DFT results

Crystal & Space group & System & Method & Remark & ω$_{max}$(Γ) [1/cm] \\
\hline
Sc2SiTe & R-3m & -1% biaxial strain in the (10-10) plane & GGA-PBEsol & without LO-TO splitting & 326 \\
rhombohedral NiCu$_2$In$_4$ intermetallic & R$\bar{3}$m & (0001)-plane biaxial strain: +2% & r2SCAN meta-GGA & without LO-TO splitting & 246 \\